First-principles data

NiRu3Al4 in Im-3m, Pt substituting for Ni, 1 in 4 by LDA (remark: doubtful: it includes the strain energy of another functional's geometry) => ΔE_sub -1.0 eV
Sn2Si4C3Ge3 in P3m1, neutral Sn-on-Ge antisite (site 2 of 3), 36-atom cell, from the pure elements by LDA (remark: doubtful: it includes the strain energy of another functional's geometry) => E_form 1.0 eV